Simulation summary

When cubic Ba$_{2}$ScPuO$_{6}$ (space group Fm$\bar{3}$m, #225) is calculated with DFT (r2SCAN), the energy release (−ΔE) on reactive uptake of CO$_{2}$ is 1.95 eV per molecule and the gravimetric CO$_{2}$ uptake in the first step is 10.0 %.

We ran DFT (r2SCAN) on monoclinic NaBa$_{2}$PuO$_{6}$ (space group P2$_{1}$/c, #14) and found that its energy release (−ΔE) on reactive uptake of CO$_{2}$ is 1.52 eV per molecule and its gravimetric CO$_{2}$ uptake in the first step is 10.4 %.

When double perovskite Ba$_{2}$LuIrO$_{6}$ is calculated with DFT (r2SCAN), the energy release (−ΔE) on reactive uptake of CO$_{2}$ is 1.50 eV per molecule and the gravimetric CO$_{2}$ uptake in the first step is 7.5 %.

We ran r2SCAN+U on double perovskite Ba2MnWO6 (space group Fm-3m) (species: CO2) and found that its energy release (−ΔE) on reactive uptake of CO$_{2}$ is 1.40 eV per molecule and its gravimetric CO$_{2}$ uptake in the first step is 7.2 %.

We ran DFT (r2SCAN) on double perovskite Ba$_{2}$EuNbO$_{6}$ (space group I4/m, #87) and found that its energy release (−ΔE) on reactive uptake of CO$_{2}$ is 2.06 eV per molecule and its gravimetric CO$_{2}$ uptake in the first step is 8.3 %.

We ran DFT (r2SCAN) on cubic Ba$_{2}$LuRuO$_{6}$ (space group Fm$\bar{3}$m, #225) and found that its energy release (−ΔE) on reactive uptake of CO$_{2}$ is 1.39 eV per molecule and its gravimetric CO$_{2}$ uptake in the first step is 10.2 %.

When Ba3Cr2O8 (space group R-3m) is calculated with DFT (r2SCAN), the energy release (−ΔE) on reactive uptake of CO$_{2}$ is 1.93 eV per molecule and the gravimetric CO$_{2}$ uptake in the first step is 11.4 %.